When an In atom (bonded to 6 O at 2.20 to 2.34 Å) in amorphous mixed oxide of indium, gallium and zinc in the atomic proportions 2:3:1 (defect-free, quenched sample 7) is calculated with r²SCAN with semicore states (remark: such values missed their lab check, which had only other elements; a learned potential made the glass; the sign means little, as η is near 1), the C_Q(¹¹⁵In) is -169 MHz.

We ran GGA-PBEsol on the band of the antisymmetric Al-N stretch of N bonded to three Al and Hf (mixed with the Hf-N stretch of N bonded to three Al and Hf; the highest in wavenumber of 3 such; one mode per cell) at the reacting site after the step Hf(NMe2)4 → Hf(NMe2)3* + NMe2* on adsorbate-free AlN(10-10) (0.9 nm² cell) (remark: not checked against measurements; the product may have lower forms) and found that its infrared intensity I⊥ (per cell, field perpendicular to the surface plane) is 41 km/mol.

When an O atom (neighbours Zn at 1.89 Å (which has 4 O), In at 2.12 Å (5 O), Zn at 2.13 Å (5 O), In at 2.32 Å (6 O)) in a-InZnO (In:Zn = 2:1) (defect-free, quenched sample 7) is calculated with HSE06 ΔSCF on r²SCAN geometries (remark: not checked against measurements; a learned potential made the glass), the O 1s core-level binding energy shift relative to the O average in the defect-free film is 0.33 eV.

When BP (F-43m) with Si on 6.25% of the P sites (2.7×10²¹ cm⁻³) (periodic array of neutral dopants, at the undoped r2SCAN lattice, no spin-orbit coupling) is calculated with HSE06 on r²SCAN geometries (remark: not checked against measurements), the number of valence-band holes per acceptor is 1 and the theoretical intrinsic band gap of the host material is 1.962 eV.